Calculated properties

compound; case; theory; remark; Arrhenius activation energy of the forward reaction (250 °C) [eV]; log10 of the rate constant of the forward reaction in s⁻¹ (250 °C); log10 of the reverse rate constant in s⁻¹ (250 °C); Arrhenius activation energy of desorption of the gaseous product (250 °C) [eV]; log10 of the rate constant of desorption of the gaseous product in s⁻¹ (250 °C)
amorphous Al2O3 film surface with an areal OH density of 7.2/nm²; "reaction C3H9OSi* + H* → C3H10OSi at a full inhibitor layer of chlorotrimethylsilane (bound by SiMe3Cl + H* → SiC3H9* + HCl; 2.7 per nm²), 1.11 nm² cell"; transition-state theory on rev-vdW-DF2//r2SCAN+rVV10; "r2SCAN+rVV10 missed its lab check on layers' densities and losses; one patch of a glass that a learned potential made; the slab has a lower form"; 0.25; 10.4; 12.4; 0.78; 11.1